Calculated properties

Hf2AgCu (space group P4mm, No. 99) by DFT-LDA → electronic density of states near the Fermi level (within about 0.2 eV) 0.510 states/eV per atom, Fermi velocity averaged over the Fermi surface 5.207 10⁵ m/s
Mg2EuAs2 (space group P-3m1), -1% biaxial strain in the (0001) plane by PBEsol+SOC → electronic density of states near the Fermi level (within about 0.2 eV) 1.013 states/eV per atom, highest spin moment of any atom 6.535 μ_B, largest orbital moment magnitude on any atom 0.300 μ_B
Mn2NiAl3 (space group P4/mmm) by HSE → electronic density of states near the Fermi level (within about 0.2 eV) 0.278 states/eV per atom, spin polarization near E_F -33.52 %, highest spin moment of any atom 4.054 μ_B
barium titanium selenide (space group P4mm, No. 99) by WC → electronic density of states near the Fermi level (within about 0.2 eV) 0.253 states/eV per atom
ruthenium(IV) oxide (space group P4_2/mnm, No. 136), shear strain of +3.6% between the [110] and [001] directions by HSE → electronic density of states near the Fermi level (within about 0.2 eV) 0.194 states/eV per atom
L12 TiPt3 (space group Pm-3m, No. 221) by WC → electronic density of states near the Fermi level (within about 0.2 eV) 0.431 states/eV per atom, Fermi velocity averaged over the Fermi surface 2.549 10⁵ m/s
ScZrRuPt (space group F-43m, No. 216), (001) in-plane biaxial strain of +2% by GGA-PBEsol → electronic density of states near the Fermi level (within about 0.2 eV) 0.632 states/eV per atom, Fermi velocity averaged over the Fermi surface 4.850 10⁵ m/s, average in-plane stress (tensile positive) 1.508 GPa
ZrSi (space group Fm-3m) by HSEsol → electronic density of states near the Fermi level (within about 0.2 eV) 0.195 states/eV per atom, Fermi velocity averaged over the Fermi surface 5.204 10⁵ m/s
ScZrCdZn (space group P4mm) by WC → electronic density of states near the Fermi level (within about 0.2 eV) 0.900 states/eV per atom, Fermi velocity averaged over the Fermi surface 2.070 10⁵ m/s
Co2N (space group Pnnm) by DFT-LDA → electronic density of states near the Fermi level (within about 0.2 eV) 0.855 states/eV per atom
ZrAu5Sb (space group P4/mmm, No. 123), keeping the ZrPt5Sb lattice by AM05 → electronic density of states near the Fermi level (within about 0.2 eV) 0.459 states/eV per atom
La6Al2O (space group Fm-3m) by GGA-PBEsol → electronic density of states near the Fermi level (within about 0.2 eV) 1.050 states/eV per atom
YHf2N3 (space group P-3m1, No. 164), +1% [0001] uniaxial strain by DFT-LDA → electronic density of states near the Fermi level (within about 0.2 eV) 0.256 states/eV per atom
V2CAl (space group R-3m, No. 166) by HSE → electronic density of states near the Fermi level (within about 0.2 eV) 0.651 states/eV per atom, Fermi velocity averaged over the Fermi surface 3.159 10⁵ m/s
Sc4PAsBi2 (space group P2/m, No. 10), at 1 GPa by MS-B86bl → electronic density of states near the Fermi level (within about 0.2 eV) 0.244 states/eV per atom
La2PdCu3 (space group Pmm2, No. 25) by HSE → electronic density of states near the Fermi level (within about 0.2 eV) 0.564 states/eV per atom
Sc6O (space group P-31m, No. 162), -1.5% [0001] uniaxial strain by GGA-PBEsol → electronic density of states near the Fermi level (within about 0.2 eV) 1.434 states/eV per atom, strain energy per atom 1.609 meV per atom, uniaxial stress σ (positive in tension) -1.797 GPa
Ta2V3Mn (space group R-3m, No. 166) by AM05 → electronic density of states near the Fermi level (within about 0.2 eV) 0.468 states/eV per atom
Hf2SiB6 (space group P6/mmm, No. 191) by LDA+SOC → electronic density of states near the Fermi level (within about 0.2 eV) 0.201 states/eV per atom
Ti6O (space group P-31m, No. 162), under biaxial strain of +2% in the (11-20) plane, other dimensions fixed by HSE → electronic density of states near the Fermi level (within about 0.2 eV) 0.485 states/eV per atom, strain energy per atom 12.94 meV per atom, average in-plane stress (tensile positive) 6.623 GPa
Sc4RhPd3 (space group P4/mmm, No. 123) by r²SCAN (remark: doubtful) → electronic density of states near the Fermi level (within about 0.2 eV) 0.533 states/eV per atom
ZrRuNiMg (space group F-43m, No. 216) by WC → electronic density of states near the Fermi level (within about 0.2 eV) 0.368 states/eV per atom, Fermi velocity averaged over the Fermi surface 3.414 10⁵ m/s
TiCu5 (space group Cmmm, No. 65) by r2SCAN+rVV10 → electronic density of states near the Fermi level (within about 0.2 eV) 0.693 states/eV per atom
ScPt2Ag (space group I4/mmm, No. 139), keeping the ScPt2Zn lattice by vdW-DF-cx → electronic density of states near the Fermi level (within about 0.2 eV) 0.310 states/eV per atom, Fermi velocity averaged over the Fermi surface 6.432 10⁵ m/s
WNi4 (space group I4/m, No. 87), -2% [100] uniaxial strain by r²SCAN → electronic density of states near the Fermi level (within about 0.2 eV) 0.885 states/eV per atom, strain energy per atom 2.741 meV per atom, uniaxial stress σ (positive in tension) -3.708 GPa
CaTiIr2Ge (space group I-4m2) by optB88-vdW → electronic density of states near the Fermi level (within about 0.2 eV) 0.704 states/eV per atom
tantalum dioxide (space group P4_2/mnm, No. 136), keeping the VO2 lattice by GGA-PBEsol → electronic density of states near the Fermi level (within about 0.2 eV) 0.405 states/eV per atom
TiRh7 (space group Fm-3m, No. 225), (001) in-plane biaxial strain of +1% by r2SCAN+SOC → electronic density of states near the Fermi level (within about 0.2 eV) 0.867 states/eV per atom, strain energy per atom 3.568 meV per atom, average in-plane stress (tensile positive) 4.081 GPa
CoGa2 (space group P4/mmm, No. 123), under biaxial strain of +2% in the (110) plane, other dimensions fixed by rev-vdW-DF2 → electronic density of states near the Fermi level (within about 0.2 eV) 0.584 states/eV per atom, Fermi velocity averaged over the Fermi surface 4.968 10⁵ m/s, strain energy per atom 10.07 meV per atom, average in-plane stress (tensile positive) 5.500 GPa
MgScCuZn (space group F-43m, No. 216) by N12-SX → electronic density of states near the Fermi level (within about 0.2 eV) 0.399 states/eV per atom, Fermi velocity averaged over the Fermi surface 6.896 10⁵ m/s
Ta4C2SiGe (space group P-6m2, No. 187) by TM → electronic density of states near the Fermi level (within about 0.2 eV) 0.319 states/eV per atom
TaHf3C4 (space group Pm-3m, No. 221) by WC → electronic density of states near the Fermi level (within about 0.2 eV) 0.194 states/eV per atom